First-principles data

r²SCAN+D4 run on Sb2TeSe2 (Pnma), (100) slab finished: ionization potential = 5.22 eV
r²SCAN run on InGaN2 (indium gallium nitride) (I-42d), (001) slab (remark: may be polar) finished: surface energy γ = 2.28 J/m^2
r²SCAN run on Li2HfTiIr2GeSi (P-4m2) finished: magnetic moment = 0.00 μB/atom
r²SCAN run on Ta-V-Pt compound TaVPt4 (Pmmm) finished: magnetic moment = 0.00 μB/atom
r²SCAN+rVV10 run on BaSn7S8 (barium tin sulfide) (R3), (0001) slab finished: surface energy γ = 0.42 J/m^2
r²SCAN run on SnGeSi2 (I212121) finished: magnetic moment = 0.00 μB/atom
r²SCAN+D4 run on TiNbTe4 (titanium niobium telluride) (P2/m), (001) slab finished: electron work function = 4.79 eV
HSEsol run on zinc-blende GeSi (F-43m) finished: magnetic moment = 0.00 μB/atom
r²SCAN run on Zn2CaBa2As2F4 (I4/mmm) finished: shear modulus G = 33 GPa, Young's modulus E = 83 GPa
r²SCAN+rVV10 run on Rh-Sn compound RhSn3 (Cmce) finished: magnetic moment = 0.00 μB/atom
r²SCAN, from the Fermi surface run on HfTaC2 (hafnium tantalum carbide) (P4/mmm) finished: mean plasma frequency = 6.62 eV
r²SCAN run on VSi2O2N3 (Cmcm) finished: magnetic moment = 0.00 μB/atom
r²SCAN+rVV10 run on CaMg18BeSe19S (P3m1) finished: ΔEf = -1.47 eV atom⁻¹
HSE06 run on CaMgZn2O4 (Cmc21) finished: computed band-gap energy = 3.71 eV
r²SCAN, from the Fermi surface run on Nb-Al compound NbAl4 (Cmcm) finished: mean plasma frequency = 3.48 eV
r²SCAN+U run on FeAlF5 (iron aluminum fluoride) (Immm) finished: bulk elastic modulus = 108 GPa
HSE06 run on MgCo2S4 (magnesium cobalt sulfide) (Fd-3m) finished: computed Eg (direct) = 2.63 eV
r²SCAN run on Mn2FeN3 (manganese iron nitride) (I4/mmm) finished: ρ = 6.27 g cm⁻³, decomposition energy ΔEd (compound minus competing phases) = 79 meV/atom, E_coh = 4.61 eV atom⁻¹, total DOS at the Fermi energy = 0.38 per eV per atom
r²SCAN run on MoPt2-type Pt2W, (010) slab finished: electron work function = 5.52 eV
r²SCAN run on ScZr4C4O (I4/mmm) finished: ΔEf = -1.47 eV atom⁻¹
r²SCAN run on Cu3In9Se14 (copper indium selenide) (P1) finished: ΔEf = -0.60 eV atom⁻¹
r²SCAN run on Hg2GeSe4 (I-42m) finished: ε_elec from r2SCAN = 8.41
harmonic phonons (r²SCAN, with PBEsol+U's Born charges) run on ErMn2H6 (erbium manganese hydride) (F-43m), element: Mn finished: lowest optical phonon frequency ω_opt(Γ) in r2SCAN (< 0 if imaginary) = 124 1/cm, r2SCAN maximum zone-center phonon frequency without the nonanalytic correction = 1787 1/cm, ω_min at cell-doubling q-points (r2SCAN, negative if imaginary) = 75 1/cm, r2SCAN most negative phonon frequency (0 if no imaginary modes) = 0 1/cm, phonon cutoff frequency from r2SCAN = 1815 1/cm, first moment of the normalized r2SCAN phonon density of states = 767 1/cm
HSE06 run on zinc-blende GaN (F-43m), temperature: 300, grain: 20 finished: component of the lattice thermal conductivity tensor along c at 300 K (DFT-HSE06, BTE) = 226.45 W/m·K; vs expt.: GaN (P63mc): thermal conductivity = 200 W/(m K) (along c)